Simulation summary

Crystal; System; Method; Remark; Quadrupole coupling C_Q of ⁶⁷Zn [MHz]; Field-gradient asymmetry η
a-Ga-Zn-O (cation ratio Ga:Zn = 1:5); "Zn atom (bonded to 4 O; 3.60 Å from the defect) at an O vacancy (charge 0; the missing O was bonded to 4 Zn; nearest metals Zn at 1.3 Å, Zn at 1.7 Å, Zn at 1.8 Å, Zn at 2.9 Å and Zn at 3.5 Å)"; r²SCAN; "such values missed their lab check; a learned potential made the glass"; 14.6; 0.49